Computed values

formula; system; functional; remark; result
α-cristobalite SiO2(101) slab terminated by single silanols at a coverage of 4.9 nm⁻²; reaction O-H* + Mo(PhEt)2 → O-Mo(PhEt)(PhEt·H)* (Mo(PhEt)2 = bis(ethylbenzene)molybdenum), 1.63 nm² cell; r2SCAN+rVV10; "this method missed its lab check on barriers; a lower path may exist"; "activation barrier relative to the adsorbed state 1.40 eV; TS energy relative to separated reactants 0.38 eV"
pristine W-terminated WC(0001) surface; "reaction Ru(tmm)(CO)3 → C7H5O3Ru* + H* (by C-H scission; Ru(tmm)(CO)3 = tricarbonyl(trimethylenemethane)ruthenium), 0.88 nm² cell"; r2SCAN+rVV10; -; "dTS(C–H) of the bond cleaved in the reaction 1.64 Å; lower bound on the magnitude of the imaginary vibrational frequency at the transition state 1027 cm^-1; ΔZPE‡ relative to the separated reactants -0.34 eV"